DFT results

| crystal | symmetry | case | method | remark | volume [Å³ per atom] |
|---|---|---|---|---|---|
| Ti1.25Zr3.75Ge3 | P63/mcm | random alloy | r²SCAN | - | 19 |
| Sc0.7Y1.3Si2O7 | No. 12 | random substitutional alloy | r²SCAN | The cell didn't keep the structure that is given, since the atoms of one kind of site moved 0.11 Å together, so its values are those of a distorted form | 12 |